{"formula": "Pb2MgSSe2", "sg": "No. 44", "case": "uniaxial [100] strain of +0.75%", "xc": "HSE06 hybrid DFT", "calculated band gap [eV]": 1.06}